First-principles data

crystal & case & theory & remark & nuclear quadrupole coupling constant C_Q of ⁷¹Ga [MHz] \\
\hline
In-Ga-Zn oxide (amorphous, 2:1:3 metal atomic ratio) & Ga atom (bonded to 4 O; 3.73 Å from the defect) at an O vacancy (charge +2; the missing O was bonded to 2 In and 1 Zn; nearest metals In at 2.3 Å, In at 2.5 Å, Zn at 2.8 Å, Ga at 2.9 Å and Ga at 3.0 Å) & LAK on r²SCAN geometries & such values missed their lab check; a learned potential made the glass & -13.6 \\